Within PET-OMAD-S (machine-learned potential), HfRhPdSn (F-43m) is found to have a bulk modulus B of 168 GPa.
CsKLi2Cd2O4 (Cm) was studied in hybrid DFT (HSE06), where its atomic volume equals 16.6 Å3/atom.